First-principles data

formula  symmetry  method  bulk modulus [GPa]
Sc₄Sb₃S  Cmmm  PET-MAD-S 1.6 (machine-learned potential)  69
SbP₃  R3  r²SCAN  36
BaZn₂AlSn  I4mm  PET-MAD-S 1.6 (machine-learned potential)  46
MnRhCoGa  F-43m  GGA-PBEsol  215